According to rev-vdW-DF2, a bromine-on-selenium substitution (next to 2 Ti and 1 Zr) in a sheet of HfZrTi2Se8 (hafnium zirconium titanium selenide) (1/32 substitution) has a WF of 5.35 eV.
According to r2SCAN, the (010) surface of CsSnSb (C2/m) (8.9 Å film) has an E_surf of 0.29 J/m².
According to HSE06, the (1 0 0) surface of Y4CSn2 (I4/mmm, No. 139) (11.8 Å slab) has a WF of 3.26 eV.
At the HSE06 level, the (0 1 0) surface of CaScAuTe3 (calcium scandium gold telluride) (P21/m, No. 11) (10.3 Å slab) shows a calculated band gap of 0.81 eV.
At the r2SCAN level, InGaAlSb3 (P2) shows an a-axis lattice constant of 6.290 Å, a b-axis lattice constant of 6.308 Å and a c lattice constant of 9.900 Å.
At the HSE06 level, the (10-10) surface of Fe-Co compound FeCo5 (P-62m, No. 189) (14.8 Å slab) (remark: doubtful: the cells may be in different spin or electronic states, so their differences needn't come from the stated change) shows a DOS near EF (about ±0.2 eV) of 0.232 states/eV per atom, a spin polarisation of the electronic states near the Fermi level of -12.61 % and a highest spin moment of any atom of 3.193 μ_B.
According to PBEsol, the (0 1 0) surface of Au3In4Sb2 (gold indium antimonide) (Immm, No. 71) (4.7 Å slab) (remark: doubtful) has a DOS near EF (about ±0.2 eV) of 0.398 states/eV per atom.
At the HSE06 level, In4AlP2Sb3 (Imm2, No. 44) shows an average volume per atom of 29.8 Å^3/atom.
According to HSE06, the (1 0 0) surface of KEuPdO3 (potassium europium palladium oxide) (C2/m, No. 12) (18.9 Å slab) has an ionization potential (IP) of 3.90 eV.
At the r2SCAN+rVV10 level, a sheet of NbW2S3Te3 (Cm) (3 layers) shows a mean nearest-neighbor separation of 2.507 Å, an out-of-plane distance between the outermost atoms of 17.48 Å and a mean interlayer distance of 6.814 Å.
At the PBEsol+DMFT level, a nickel-on-silver substitution (site 4 of 4) in Ag4CdGe2S7 (Cc, No. 9) (1/8 substitution) shows a largest screened d-shell local moment in the paramagnetic phase of 0.925 μ_B and a max. d-shell μ_inst of 1.037 μ_B.
According to HISS, a 2D form of In2SeS (Pmn21, No. 31) (2 ML) has an ionization potential (IP) of 6.66 eV.
At the MS0 level, the Co-Ag-Al compound Co2AgAl4 (R-3m, No. 166) shows a DOS near EF (about ±0.2 eV) of 0.400 states/eV per atom, a spin polarisation of the electronic states near the Fermi level of -25.50 % and a highest spin moment of any atom of 0.985 μ_B.
At the SevenNet-0+D3(BJ) (machine-learned potential) level, InSe (indium selenide) (P-1, No. 2) (remark: doubtful: it relaxed to a cell whose proportions differ from the given one's by over 8%) shows an average volume per atom of 25.5 Å^3/atom.
At the PBEsol level, the (0001) surface of Ti-Mo compound TiMo4 (R-3m, No. 166) (4.5 Å slab) shows a calculated band gap of 0.00 eV.
At the r2SCAN level, a hafnium-on-titanium substitution in Ti-Co-Ni compound Ti2Co3Ni (R-3m, No. 166) (1/8 substitution) shows a spin polarisation of the electronic states near the Fermi level of -28.79 %, a total magnetic moment per cell of 11 μ_B and a highest spin moment of any atom of 1.590 μ_B.